Relaxed structures from a DFT study of these cases, among others:
- the reaction HCl(g) → HCl(surface, split or whole) on initially bare AlN(10-10), after adsorbing 1.1 HCl per nm²
- the reaction HCl(g) → HCl(surface, split or whole) on initially bare AlN(10-10), after adsorbing 2.2 HCl per nm²
- the reaction HCl(g) → HCl(surface, split or whole) on initially bare AlN(10-10), after adsorbing 3.2 HCl per nm²
- the removal of one surface atom as AlCl3(g) on initially bare AlN(10-10), after adsorbing 3.2 HCl per nm²
- the removal of one surface atom as NH3(g) on initially bare AlN(10-10), after adsorbing 3.2 HCl per nm²
- the reaction HCl(g) → HCl(surface, split or whole) on initially bare AlN(10-10), after adsorbing 4.3 HCl per nm²
- the removal of one surface atom as AlCl3(g) on initially bare AlN(10-10), after adsorbing 4.3 HCl per nm²
- the removal of one surface atom as NH3(g) on initially bare AlN(10-10), after adsorbing 4.3 HCl per nm²

They can include metastable forms and reference structures, such as a clean host or a free molecule. Learned potentials proposed many of the starting structures, and made any amorphous part.

The surface at one coverage (Al48ClHN48), relaxed in r2SCAN+rVV10 with the first 48 atoms held:
98
Lattice="10.556 0 0 -4.6852 8.7729 0 0 0 28" pbc="T T F"
N 8.3 0.931 2.001
N 0.482 2.393 2
N 3.22 3.856 2
N 5.958 5.318 2
N -1.861 6.78 2
N 0.877 8.242 2
Al 1.306 0.851 2.201
Al 4.044 2.313 2.201
Al 6.782 3.775 2.202
Al -1.037 5.237 2.201
Al 1.701 6.699 2.201
Al 4.439 8.161 2.201
Al 6.656 0.716 2.763
N 3.024 0.928 2.84
Al -1.162 2.178 2.763
N 5.762 2.39 2.84
Al 1.576 3.64 2.763
N -2.057 3.853 2.84
Al 4.313 5.102 2.763
N 0.681 5.315 2.84
Al -3.505 6.564 2.763
N 3.419 6.777 2.84
Al -0.767 8.026 2.763
N -4.399 8.239 2.84
N 6.92 0.221 4.64
N -0.898 1.683 4.64
N 1.84 3.146 4.64
N 4.577 4.608 4.64
N -3.241 6.07 4.64
N -0.503 7.532 4.64
Al -0.009 0.019 4.68
Al 2.728 1.482 4.68
Al 5.466 2.944 4.681
Al -2.352 4.406 4.681
Al 0.386 5.868 4.68
Al 3.124 7.33 4.68
Al 5.277 0.003 5.512
N 1.644 0.218 5.535
Al 8.015 1.465 5.512
N 4.381 1.68 5.535
Al 0.197 2.927 5.512
N 7.119 3.143 5.536
Al 2.934 4.389 5.512
N -0.699 4.605 5.535
Al 5.673 5.851 5.512
N 2.039 6.067 5.535
Al -2.146 7.314 5.512
N 4.777 7.529 5.535
Al 1.366 0.738 7.334
N 8.29 0.946 7.326
Al 4.107 2.192 7.344
N 0.471 2.414 7.325
Al 6.837 3.662 7.346
N 3.213 3.872 7.326
Al -0.976 5.124 7.344
N 5.949 5.343 7.327
Al 1.764 6.59 7.345
N -1.87 6.797 7.315
Al 4.503 8.041 7.344
N 0.86 8.263 7.327
Al 6.632 0.747 8.186
N 3.001 0.942 8.218
Al 9.366 2.219 8.172
N 5.744 2.413 8.22
Al 1.556 3.686 8.172
N 8.48 3.878 8.208
Al 4.3 5.139 8.186
N 0.671 5.345 8.208
Al -3.503 6.594 8.202
N 3.41 6.804 8.219
Al -0.793 8.041 8.202
N -4.399 8.266 8.218
N 6.93 0.197 10.03
Al 2.786 1.465 10.039
N -0.88 1.651 10.018
N 1.857 3.112 10.018
N 4.592 4.586 10.03
N -3.225 6.071 10.017
N -0.513 7.519 10.017
Al 5.843 8.735 10.039
Al 5.484 2.908 10.101
Al 8.205 4.388 10.084
Al 0.399 5.857 10.084
Al 3.143 7.295 10.101
Al 0.122 3.067 10.616
Al 5.209 0.099 10.681
Al 7.952 1.584 10.662
Al 2.871 4.508 10.662
Al 5.631 5.962 10.681
N 1.656 0.195 10.846
N 7.13 3.126 10.848
N -0.694 4.595 10.804
N 2.046 6.048 10.848
N 4.388 1.655 10.862
Al -2.131 7.285 10.938
N 4.794 7.509 10.862
H 1.534 0.422 11.835
Cl -1.957 6.957 13.047

The surface at one coverage (Al48Cl2H2N48), relaxed in r2SCAN+rVV10 with the first 48 atoms held:
100
Lattice="10.556 0 0 -4.6852 8.7729 0 0 0 28" pbc="T T F"
N 8.3 0.931 2.001
N 0.482 2.393 2
N 3.22 3.856 2
N 5.958 5.318 2
N -1.861 6.78 2
N 0.877 8.242 2
Al 1.306 0.851 2.201
Al 4.044 2.313 2.201
Al 6.782 3.775 2.202
Al -1.037 5.237 2.201
Al 1.701 6.699 2.201
Al 4.439 8.161 2.201
Al 6.656 0.716 2.763
N 3.024 0.928 2.84
Al -1.162 2.178 2.763
N 5.762 2.39 2.84
Al 1.576 3.64 2.763
N -2.057 3.853 2.84
Al 4.313 5.102 2.763
N 0.681 5.315 2.84
Al -3.505 6.564 2.763
N 3.419 6.777 2.84
Al -0.767 8.026 2.763
N -4.399 8.239 2.84
N 6.92 0.221 4.64
N -0.898 1.683 4.64
N 1.84 3.146 4.64
N 4.577 4.608 4.64
N -3.241 6.07 4.64
N -0.503 7.532 4.64
Al -0.009 0.019 4.68
Al 2.728 1.482 4.68
Al 5.466 2.944 4.681
Al -2.352 4.406 4.681
Al 0.386 5.868 4.68
Al 3.124 7.33 4.68
Al 5.277 0.003 5.512
N 1.644 0.218 5.535
Al 8.015 1.465 5.512
N 4.381 1.68 5.535
Al 0.197 2.927 5.512
N 7.119 3.143 5.536
Al 2.934 4.389 5.512
N -0.699 4.605 5.535
Al 5.673 5.851 5.512
N 2.039 6.067 5.535
Al -2.146 7.314 5.512
N 4.777 7.529 5.535
Al 1.366 0.735 7.344
N 8.285 0.95 7.328
Al 4.101 2.205 7.332
N 0.474 2.416 7.328
Al 6.844 3.661 7.345
N 3.209 3.875 7.314
Al -0.977 5.122 7.345
N 5.943 5.337 7.329
Al 1.759 6.591 7.332
N -1.868 6.803 7.328
Al 4.501 8.048 7.344
N 0.867 8.261 7.314
Al 6.628 0.74 8.195
N 3.021 0.958 8.214
Al -1.18 2.211 8.19
N 5.738 2.409 8.214
Al 1.571 3.677 8.195
N -2.07 3.878 8.221
Al 4.285 5.127 8.195
N 0.678 5.345 8.214
Al -3.523 6.598 8.19
N 3.396 6.796 8.214
Al -0.772 8.064 8.195
N -4.413 8.265 8.22
N 6.912 0.2 10.009
Al 2.698 1.446 10.035
N -0.886 1.66 10.037
Al 5.512 2.949 10.036
N 1.861 3.14 10.009
N 4.57 4.587 10.009
Al 0.355 5.833 10.035
N -3.228 6.047 10.038
Al 3.17 7.335 10.035
N -0.482 7.527 10.009
Al -2.332 4.369 10.106
Al -4.675 8.755 10.105
Al 7.945 1.563 10.678
Al 0.154 3.04 10.678
Al 5.603 5.95 10.678
Al -2.189 7.426 10.678
N 4.392 1.66 10.83
N 2.05 6.046 10.83
Al 5.274 0.009 10.905
N 1.663 0.2 10.851
N 7.123 3.116 10.851
Al 2.931 4.395 10.905
N -0.679 4.587 10.851
N 4.78 7.502 10.85
H 4.242 1.94 11.804
H 1.9 6.327 11.804
Cl 3.192 3.907 12.981
Cl 0.85 8.293 12.981

The surface at one coverage (Al48Cl3H3N48), relaxed in r2SCAN+rVV10 with the first 48 atoms held:
102
Lattice="10.556 0 0 -4.6852 8.7729 0 0 0 28" pbc="T T F"
N 8.3 0.931 2.001
N 0.482 2.393 2
N 3.22 3.856 2
N 5.958 5.318 2
N -1.861 6.78 2
N 0.877 8.242 2
Al 1.306 0.851 2.201
Al 4.044 2.313 2.201
Al 6.782 3.775 2.202
Al -1.037 5.237 2.201
Al 1.701 6.699 2.201
Al 4.439 8.161 2.201
Al 6.656 0.716 2.763
N 3.024 0.928 2.84
Al -1.162 2.178 2.763
N 5.762 2.39 2.84
Al 1.576 3.64 2.763
N -2.057 3.853 2.84
Al 4.313 5.102 2.763
N 0.681 5.315 2.84
Al -3.505 6.564 2.763
N 3.419 6.777 2.84
Al -0.767 8.026 2.763
N -4.399 8.239 2.84
N 6.92 0.221 4.64
N -0.898 1.683 4.64
N 1.84 3.146 4.64
N 4.577 4.608 4.64
N -3.241 6.07 4.64
N -0.503 7.532 4.64
Al -0.009 0.019 4.68
Al 2.728 1.482 4.68
Al 5.466 2.944 4.681
Al -2.352 4.406 4.681
Al 0.386 5.868 4.68
Al 3.124 7.33 4.68
Al 5.277 0.003 5.512
N 1.644 0.218 5.535
Al 8.015 1.465 5.512
N 4.381 1.68 5.535
Al 0.197 2.927 5.512
N 7.119 3.143 5.536
Al 2.934 4.389 5.512
N -0.699 4.605 5.535
Al 5.673 5.851 5.512
N 2.039 6.067 5.535
Al -2.146 7.314 5.512
N 4.777 7.529 5.535
Al 1.357 0.746 7.331
N 8.294 0.949 7.324
Al 4.104 2.202 7.343
N 0.476 2.423 7.321
Al 6.84 3.667 7.341
N 3.201 3.872 7.323
Al -0.974 5.127 7.332
N 5.946 5.345 7.326
Al 1.759 6.588 7.334
N -1.87 6.796 7.318
Al 4.501 8.043 7.342
N 0.86 8.262 7.329
Al 6.639 0.758 8.184
N 2.991 0.953 8.212
Al -1.167 2.216 8.191
N 5.752 2.418 8.207
Al 1.569 3.659 8.234
N -2.058 3.889 8.213
Al 4.291 5.119 8.201
N 0.674 5.334 8.225
Al -3.514 6.596 8.205
N 3.392 6.795 8.22
Al -0.803 8.06 8.19
N -4.404 8.265 8.216
N 6.936 0.19 10.039
Al 2.757 1.505 10.034
N -0.882 1.672 9.987
Al 8.168 4.371 10.036
N 4.578 4.598 9.998
Al 0.392 5.856 10.003
N -3.224 6.067 10.029
Al 3.182 7.315 10.048
N -0.504 7.507 10.005
Al 5.831 8.754 10.04
Al 5.483 2.931 10.089
N 1.834 3.154 10.056
Al 5.195 0.13 10.638
Al 7.978 1.58 10.687
Al 5.615 5.938 10.707
N 1.654 0.202 10.835
N 4.381 1.667 10.802
N 7.137 3.122 10.838
N -0.688 4.582 10.838
Al 0.181 2.914 10.916
N 2.044 6.041 10.856
Al -2.146 7.327 10.913
N 4.794 7.503 10.851
Al 2.975 4.365 10.951
H 1.501 0.486 11.808
H -0.863 4.857 11.809
H 1.935 6.284 11.844
Cl 0.17 2.303 12.972
Cl 3.452 4.219 13.026
Cl -1.781 6.866 12.978

The surface at one coverage (Al48Cl4H4N48), relaxed in r2SCAN+rVV10 with the first 48 atoms held:
104
Lattice="10.556 0 0 -4.6852 8.7729 0 0 0 28" pbc="T T F"
N 8.3 0.931 2.001
N 0.482 2.393 2
N 3.22 3.856 2
N 5.958 5.318 2
N -1.861 6.78 2
N 0.877 8.242 2
Al 1.306 0.851 2.201
Al 4.044 2.313 2.201
Al 6.782 3.775 2.202
Al -1.037 5.237 2.201
Al 1.701 6.699 2.201
Al 4.439 8.161 2.201
Al 6.656 0.716 2.763
N 3.024 0.928 2.84
Al -1.162 2.178 2.763
N 5.762 2.39 2.84
Al 1.576 3.64 2.763
N -2.057 3.853 2.84
Al 4.313 5.102 2.763
N 0.681 5.315 2.84
Al -3.505 6.564 2.763
N 3.419 6.777 2.84
Al -0.767 8.026 2.763
N -4.399 8.239 2.84
N 6.92 0.221 4.64
N -0.898 1.683 4.64
N 1.84 3.146 4.64
N 4.577 4.608 4.64
N -3.241 6.07 4.64
N -0.503 7.532 4.64
Al -0.009 0.019 4.68
Al 2.728 1.482 4.68
Al 5.466 2.944 4.681
Al -2.352 4.406 4.681
Al 0.386 5.868 4.68
Al 3.124 7.33 4.68
Al 5.277 0.003 5.512
N 1.644 0.218 5.535
Al 8.015 1.465 5.512
N 4.381 1.68 5.535
Al 0.197 2.927 5.512
N 7.119 3.143 5.536
Al 2.934 4.389 5.512
N -0.699 4.605 5.535
Al 5.673 5.851 5.512
N 2.039 6.067 5.535
Al -2.146 7.314 5.512
N 4.777 7.529 5.535
Al 1.366 0.739 7.339
N 8.278 0.948 7.324
Al 4.102 2.207 7.333
N 0.47 2.415 7.319
Al 6.837 3.667 7.334
N 3.218 3.883 7.324
Al -0.977 5.125 7.339
N 5.936 5.335 7.324
Al 1.76 6.593 7.333
N -1.872 6.802 7.319
Al 4.494 8.054 7.333
N 0.875 8.27 7.324
Al 6.642 0.742 8.232
N 3.021 0.96 8.211
Al 9.371 2.203 8.194
N 5.748 2.416 8.232
Al 1.568 3.673 8.194
N 8.475 3.872 8.211
Al 4.299 5.129 8.232
N 0.679 5.346 8.211
Al 7.028 6.589 8.194
N 3.405 6.803 8.232
Al -0.775 8.06 8.194
N 6.132 8.258 8.21
Al 0.041 0.028 10.036
Al 2.693 1.444 10.036
N 9.66 1.668 9.994
Al 5.461 2.953 10.012
N 1.851 3.135 9.994
Al -2.301 4.414 10.036
Al 0.35 5.83 10.036
N 7.318 6.054 9.994
Al 3.119 7.339 10.012
N -0.492 7.521 9.994
N 6.918 0.224 10.053
N 4.576 4.61 10.054
Al 0.149 3.017 10.702
Al -2.194 7.404 10.702
N 1.659 0.19 10.835
N 4.392 1.662 10.842
N 7.128 3.123 10.841
N -0.684 4.576 10.835
N 2.05 6.048 10.841
N 4.786 7.51 10.841
Al 8.036 1.477 10.921
Al 2.913 4.379 10.921
Al 5.693 5.863 10.921
Al 0.571 8.765 10.921
H 4.206 1.934 11.813
H 7.006 3.429 11.812
H 1.863 6.321 11.812
H 4.663 7.816 11.813
Cl 8.542 1.128 12.972
Cl 2.922 3.764 12.972
Cl 6.201 5.511 12.971
Cl 0.581 8.148 12.972

The surface at one coverage (Al48Cl6H6N48), relaxed in r2SCAN+rVV10 with the first 48 atoms held:
108
Lattice="10.556 0 0 -4.6852 8.7729 0 0 0 28" pbc="T T F"
N 8.3 0.931 2.001
N 0.482 2.393 2
N 3.22 3.856 2
N 5.958 5.318 2
N -1.861 6.78 2
N 0.877 8.242 2
Al 1.306 0.851 2.201
Al 4.044 2.313 2.201
Al 6.782 3.775 2.202
Al -1.037 5.237 2.201
Al 1.701 6.699 2.201
Al 4.439 8.161 2.201
Al 6.656 0.716 2.763
N 3.024 0.928 2.84
Al -1.162 2.178 2.763
N 5.762 2.39 2.84
Al 1.576 3.64 2.763
N -2.057 3.853 2.84
Al 4.313 5.102 2.763
N 0.681 5.315 2.84
Al -3.505 6.564 2.763
N 3.419 6.777 2.84
Al -0.767 8.026 2.763
N -4.399 8.239 2.84
N 6.92 0.221 4.64
N -0.898 1.683 4.64
N 1.84 3.146 4.64
N 4.577 4.608 4.64
N -3.241 6.07 4.64
N -0.503 7.532 4.64
Al -0.009 0.019 4.68
Al 2.728 1.482 4.68
Al 5.466 2.944 4.681
Al -2.352 4.406 4.681
Al 0.386 5.868 4.68
Al 3.124 7.33 4.68
Al 5.277 0.003 5.512
N 1.644 0.218 5.535
Al 8.015 1.465 5.512
N 4.381 1.68 5.535
Al 0.197 2.927 5.512
N 7.119 3.143 5.536
Al 2.934 4.389 5.512
N -0.699 4.605 5.535
Al 5.673 5.851 5.512
N 2.039 6.067 5.535
Al -2.146 7.314 5.512
N 4.777 7.529 5.535
Al 1.362 0.745 7.331
N 8.288 0.955 7.32
Al 4.1 2.207 7.331
N 0.469 2.417 7.32
Al 6.838 3.67 7.332
N 3.207 3.879 7.32
Al -0.981 5.132 7.331
N 5.945 5.341 7.32
Al 1.757 6.594 7.331
N -1.873 6.803 7.32
Al 4.495 8.056 7.331
N 0.865 8.265 7.32
Al 6.643 0.74 8.218
N 3.01 0.953 8.22
Al -1.175 2.202 8.218
N 5.748 2.415 8.22
Al 1.563 3.664 8.218
N -2.07 3.878 8.22
Al 4.3 5.127 8.218
N 0.668 5.34 8.22
Al -3.518 6.589 8.218
N 3.405 6.802 8.22
Al -0.78 8.051 8.218
N -4.413 8.264 8.22
Al -0.014 0.029 10.004
N 6.92 0.221 10.01
Al 2.723 1.491 10.004
N -0.898 1.683 10.01
Al 5.461 2.953 10.004
N 1.84 3.145 10.01
Al -2.357 4.415 10.004
N 4.578 4.607 10.01
Al 0.381 5.877 10.004
N -3.241 6.069 10.01
Al 3.119 7.339 10.004
N -0.503 7.531 10.01
N 1.656 0.195 10.838
N 4.393 1.658 10.837
N 7.131 3.12 10.838
N -0.687 4.582 10.838
N 2.051 6.044 10.838
N 4.789 7.506 10.837
Al 8.021 1.455 10.931
Al 0.202 2.917 10.931
Al 2.94 4.379 10.931
Al 5.678 5.842 10.931
Al -2.14 7.303 10.931
Al 0.597 8.766 10.93
H 1.493 0.5 11.806
H 4.231 1.961 11.806
H 6.969 3.424 11.806
H -0.85 4.887 11.806
H 1.889 6.348 11.806
H 4.626 7.811 11.806
Cl 8.293 0.944 12.965
Cl 0.473 2.407 12.965
Cl 3.212 3.869 12.965
Cl 5.949 5.332 12.965
Cl -1.867 6.792 12.965
Cl 0.867 8.258 12.965

The surface at one coverage (Al48Cl9H9N48), relaxed in r2SCAN+rVV10 with the first 48 atoms held:
114
Lattice="10.556 0 0 -4.6852 8.7729 0 0 0 28" pbc="T T F"
N 8.3 0.931 2.001
N 0.482 2.393 2
N 3.22 3.856 2
N 5.958 5.318 2
N -1.861 6.78 2
N 0.877 8.242 2
Al 1.306 0.851 2.201
Al 4.044 2.313 2.201
Al 6.782 3.775 2.202
Al -1.037 5.237 2.201
Al 1.701 6.699 2.201
Al 4.439 8.161 2.201
Al 6.656 0.716 2.763
N 3.024 0.928 2.84
Al -1.162 2.178 2.763
N 5.762 2.39 2.84
Al 1.576 3.64 2.763
N -2.057 3.853 2.84
Al 4.313 5.102 2.763
N 0.681 5.315 2.84
Al -3.505 6.564 2.763
N 3.419 6.777 2.84
Al -0.767 8.026 2.763
N -4.399 8.239 2.84
N 6.92 0.221 4.64
N -0.898 1.683 4.64
N 1.84 3.146 4.64
N 4.577 4.608 4.64
N -3.241 6.07 4.64
N -0.503 7.532 4.64
Al -0.009 0.019 4.68
Al 2.728 1.482 4.68
Al 5.466 2.944 4.681
Al -2.352 4.406 4.681
Al 0.386 5.868 4.68
Al 3.124 7.33 4.68
Al 5.277 0.003 5.512
N 1.644 0.218 5.535
Al 8.015 1.465 5.512
N 4.381 1.68 5.535
Al 0.197 2.927 5.512
N 7.119 3.143 5.536
Al 2.934 4.389 5.512
N -0.699 4.605 5.535
Al 5.673 5.851 5.512
N 2.039 6.067 5.535
Al -2.146 7.314 5.512
N 4.777 7.529 5.535
Al 1.369 0.745 7.332
N 8.279 0.947 7.309
Al 4.108 2.211 7.33
N 0.463 2.42 7.329
Al 6.834 3.677 7.336
N 3.221 3.885 7.311
Al -0.988 5.141 7.337
N 5.945 5.342 7.322
Al 1.759 6.598 7.333
N -1.877 6.803 7.314
Al 4.491 8.046 7.33
N 0.86 8.26 7.311
Al 6.631 0.734 8.213
N 3.022 0.952 8.215
Al 9.351 2.207 8.181
N 5.755 2.423 8.232
Al 1.571 3.692 8.173
N 0.657 5.345 8.238
Al -3.515 6.583 8.225
N 3.405 6.789 8.232
Al -0.78 8.043 8.222
N -4.412 8.261 8.209
N -2.07 3.886 8.255
Al 4.313 5.116 8.255
N 9.516 1.582 9.95
N 2.011 3.222 9.912
Al 10.55 0.005 9.981
N 6.884 0.196 9.974
Al 2.774 1.502 9.997
Al 5.483 2.962 10.023
Al 8.161 4.431 10.038
N 4.623 4.617 10.049
Al 0.394 5.9 10.018
N -3.237 6.093 10.01
Al 3.106 7.332 10.009
N -0.522 7.522 10.004
H -0.476 2.234 10.486
H 1.202 3.094 10.514
N 1.633 0.276 10.831
N 4.434 1.661 10.862
N 7.142 3.115 10.923
N 2.041 6.044 10.902
N 4.776 7.546 10.85
Al 7.931 1.391 11.043
N -0.762 4.731 11.013
Al -2.164 7.375 11.039
Al 0.586 8.747 11.021
Al 3.028 4.408 11.13
Al 5.686 5.889 11.066
H -0.311 3.893 11.385
H 1.465 0.64 11.775
H 4.204 1.946 11.82
H 4.619 7.828 11.822
H 6.975 3.389 11.905
H -0.982 5.176 11.919
H 1.895 6.363 11.866
Cl 6.907 0.297 12.787
Cl 2.22 3.118 12.78
Cl -3.339 6.478 12.809
Cl -0.664 7.982 12.819
Cl -0.925 1.829 12.862
Cl 4.417 5.25 12.88
Cl 6.908 3.342 14.372
Cl -0.502 4.874 14.382
Al -1.567 3.063 14.702
Cl -1.013 1.913 16.346

The surface at one coverage (Al48Cl9H9N48), relaxed in r2SCAN+rVV10 with the first 48 atoms held:
114
Lattice="10.556 0 0 -4.6852 8.7729 0 0 0 28" pbc="T T F"
N 8.3 0.931 2.001
N 0.482 2.393 2
N 3.22 3.856 2
N 5.958 5.318 2
N -1.861 6.78 2
N 0.877 8.242 2
Al 1.306 0.851 2.201
Al 4.044 2.313 2.201
Al 6.782 3.775 2.202
Al -1.037 5.237 2.201
Al 1.701 6.699 2.201
Al 4.439 8.161 2.201
Al 6.656 0.716 2.763
N 3.024 0.928 2.84
Al -1.162 2.178 2.763
N 5.762 2.39 2.84
Al 1.576 3.64 2.763
N -2.057 3.853 2.84
Al 4.313 5.102 2.763
N 0.681 5.315 2.84
Al -3.505 6.564 2.763
N 3.419 6.777 2.84
Al -0.767 8.026 2.763
N -4.399 8.239 2.84
N 6.92 0.221 4.64
N -0.898 1.683 4.64
N 1.84 3.146 4.64
N 4.577 4.608 4.64
N -3.241 6.07 4.64
N -0.503 7.532 4.64
Al -0.009 0.019 4.68
Al 2.728 1.482 4.68
Al 5.466 2.944 4.681
Al -2.352 4.406 4.681
Al 0.386 5.868 4.68
Al 3.124 7.33 4.68
Al 5.277 0.003 5.512
N 1.644 0.218 5.535
Al 8.015 1.465 5.512
N 4.381 1.68 5.535
Al 0.197 2.927 5.512
N 7.119 3.143 5.536
Al 2.934 4.389 5.512
N -0.699 4.605 5.535
Al 5.673 5.851 5.512
N 2.039 6.067 5.535
Al -2.146 7.314 5.512
N 4.777 7.529 5.535
Al 1.36 0.752 7.335
N 8.285 0.956 7.324
Al 4.104 2.203 7.336
N 0.471 2.422 7.324
Al 6.837 3.661 7.334
N 3.206 3.872 7.313
Al -0.98 5.125 7.33
N 5.946 5.339 7.317
Al 1.758 6.599 7.329
N -1.868 6.802 7.313
Al 4.495 8.061 7.337
N 0.859 8.267 7.323
Al 6.645 0.729 8.231
N 3.008 0.954 8.237
Al -1.171 2.192 8.227
N 5.751 2.408 8.232
Al 1.569 3.664 8.222
N 8.485 3.87 8.221
Al 4.286 5.143 8.181
N 0.671 5.34 8.215
Al -3.527 6.612 8.174
N 3.399 6.808 8.214
Al -0.784 8.052 8.214
N -4.41 8.278 8.224
N 4.501 4.528 9.942
N -3.146 6.098 9.943
N 6.912 0.209 10.024
Al 2.727 1.487 10.025
N -0.889 1.681 10.022
Al 5.478 2.931 10.024
N 1.845 3.138 10.025
Al 8.192 4.39 10.003
Al 0.39 5.884 9.989
Al 3.17 7.328 10.036
N -0.508 7.533 10.017
Al 5.838 8.758 10.049
H 6.509 6.171 10.437
H 4.94 5.301 10.46
N -0.689 4.596 10.796
N 2.043 6.041 10.841
N 4.82 7.452 10.788
N 1.664 0.199 10.902
N 4.398 1.647 10.864
Al 0.193 2.93 10.907
N 7.134 3.121 10.867
Al -2.128 7.333 10.916
Al 0.603 8.757 10.937
Al 8.035 1.422 10.952
Al 2.914 4.383 10.954
H 4.249 1.949 11.835
H 6.976 3.401 11.847
H -0.804 4.827 11.786
H 1.886 6.352 11.807
H 4.793 7.481 11.808
H 1.5 0.514 11.868
Cl -2.261 6.349 12.902
Cl 8.252 0.882 12.981
Cl 0.487 2.693 12.98
Cl 3.571 4.091 12.951
Cl 0.627 8.098 12.96
Cl 6.709 3.51 14.324
Cl 2.405 0.587 14.64
H 6.065 4.606 14.567
Cl 5.541 7.03 14.726
Al -2.939 7.399 14.951
Cl -1.933 6.219 16.335

The surface at one coverage (Al48Cl9H9N48), relaxed in r2SCAN+rVV10 with the first 48 atoms held:
114
Lattice="10.556 0 0 -4.6852 8.7729 0 0 0 28" pbc="T T F"
N 8.3 0.931 2.001
N 0.482 2.393 2
N 3.22 3.856 2
N 5.958 5.318 2
N -1.861 6.78 2
N 0.877 8.242 2
Al 1.306 0.851 2.201
Al 4.044 2.313 2.201
Al 6.782 3.775 2.202
Al -1.037 5.237 2.201
Al 1.701 6.699 2.201
Al 4.439 8.161 2.201
Al 6.656 0.716 2.763
N 3.024 0.928 2.84
Al -1.162 2.178 2.763
N 5.762 2.39 2.84
Al 1.576 3.64 2.763
N -2.057 3.853 2.84
Al 4.313 5.102 2.763
N 0.681 5.315 2.84
Al -3.505 6.564 2.763
N 3.419 6.777 2.84
Al -0.767 8.026 2.763
N -4.399 8.239 2.84
N 6.92 0.221 4.64
N -0.898 1.683 4.64
N 1.84 3.146 4.64
N 4.577 4.608 4.64
N -3.241 6.07 4.64
N -0.503 7.532 4.64
Al -0.009 0.019 4.68
Al 2.728 1.482 4.68
Al 5.466 2.944 4.681
Al -2.352 4.406 4.681
Al 0.386 5.868 4.68
Al 3.124 7.33 4.68
Al 5.277 0.003 5.512
N 1.644 0.218 5.535
Al 8.015 1.465 5.512
N 4.381 1.68 5.535
Al 0.197 2.927 5.512
N 7.119 3.143 5.536
Al 2.934 4.389 5.512
N -0.699 4.605 5.535
Al 5.673 5.851 5.512
N 2.039 6.067 5.535
Al -2.146 7.314 5.512
N 4.777 7.529 5.535
Al 1.365 0.74 7.334
N 8.288 0.951 7.313
Al 4.1 2.201 7.332
N 0.47 2.415 7.315
Al 6.835 3.673 7.333
N 3.21 3.876 7.313
Al -0.983 5.136 7.335
N 5.94 5.342 7.325
Al 1.756 6.598 7.332
N -1.875 6.806 7.326
Al 4.5 8.053 7.332
N 0.867 8.27 7.325
Al 6.649 0.743 8.219
N 3.013 0.945 8.228
Al -1.188 2.222 8.179
N 5.748 2.415 8.223
Al 1.553 3.686 8.179
N 8.476 3.886 8.219
Al 4.295 5.123 8.219
N 0.666 5.353 8.219
Al 7.04 6.579 8.227
N 3.406 6.802 8.223
Al -0.773 8.044 8.226
N -4.407 8.258 8.228
N 9.589 1.611 9.941
N 1.938 3.163 9.941
Al 0.002 0.009 10.016
N 6.929 0.221 10.015
Al 2.73 1.466 10.017
Al 5.464 2.951 10.006
Al -2.313 4.4 10.041
N 4.573 4.6 10.015
Al 0.368 5.832 10.041
N 7.308 6.064 10.03
Al 3.118 7.336 10.006
N -0.494 7.534 10.03
H -0.522 2.375 10.461
H 1.055 3.217 10.461
N 4.399 1.654 10.843
N -0.684 4.577 10.809
N 4.789 7.499 10.843
N 1.66 0.187 10.873
N 7.124 3.113 10.851
Al 5.668 5.832 10.923
N 2.06 6.047 10.851
Al -2.128 7.28 10.916
Al 0.61 8.769 10.923
Al 8.001 1.456 10.95
Al 2.95 4.396 10.95
H 1.498 0.489 11.847
H 4.232 1.949 11.813
H 6.973 3.423 11.818
H -0.636 4.487 11.824
H 1.887 6.345 11.818
H 4.636 7.802 11.813
Cl 8.661 1.13 12.938
Cl 2.852 3.665 12.937
Cl 5.794 5.264 12.959
Cl -1.846 6.748 13.047
Cl 1.015 8.349 12.958
Cl 1.306 0.842 14.137
Cl -0.441 4.121 14.46
H 0.155 2.993 14.64
Al -2.468 7.913 15.056
Cl 6.773 6.605 15.997
Cl -0.65 8.284 15.996
